Computed values

CuRh (P3m1, #156) by DFT (PBEsol) → bulk resistivity at room temperature 11.7 uOhm cm